{"formula": "clean (0001) facet of Ru", "case": "reaction Hf(NEtMe)4 → C12H31HfN4* + H* (by C-H scission; Hf(NEtMe)4 = tetrakis(ethylmethylamido)hafnium) at a full inhibitor layer of acetylacetone (enol) (bound by Hacac → C5H7O2* + ½ H2; 2.5 per nm²), less one molecule per cell,, 1.57 nm² supercell", "xc": "r2SCAN+rVV10", "C–H distance between the reacting atoms in the transition state [Å]": 1.74, "H–Ru distance between the reacting atoms in the transition state [Å]": 1.95, "C–Ru distance between the reacting atoms in the transition state [Å]": 3.02}
{"formula": "clean (110) facet of W", "case": "reaction Hf(NEtMe)4 → C12H31HfN4* + H* (by C-H scission; Hf(NEtMe)4 = tetrakis(ethylmethylamido)hafnium) at a full inhibitor layer of pyridine (bound by pyridine → C5H4N* + ½ H2; 4.7 per nm²), 1.48 nm² supercell", "xc": "r2SCAN+rVV10", "remark": "an unconfirmed saddle; the inhibitors move aside, over an unknown barrier", "C–H distance between the reacting atoms in the transition state [Å]": 1.56, "H–W distance between the reacting atoms in the transition state [Å]": 1.84, "C–W distance between the reacting atoms in the transition state [Å]": 2.47}